First-principles data

| Formula | Space group | Method | Result |
|---|---|---|---|
| Li6Tc3N6HF2 | P6_3/mcm | HSE | net spin moment 0.00 μB/atom |
| ThAlSi2 | P-6m2 | r²SCAN | atomic volume 22.2 Å^3/atom |